Computed values

Within rev-vdW-DF2, the (010) surface of HfPtSi (P21/m) (7.8 Å film) is found to have a work function Φ of 4.77 eV.
Within HSE06, the (101) facet of Fe4Rh5Cu (P4/mmm) (11.7 Å film) is found to have a work function Φ of 3.85 eV.
Within r2SCAN, the (10-11) facet of La4ZnAl2 (R-3m) (8.9 Å film) is found to have a work function Φ of 2.94 eV.
The (110) facet of YScAgCu (P4mm) (11.9 Å film) was studied in HSE06, where its work function Φ equals 3.36 eV.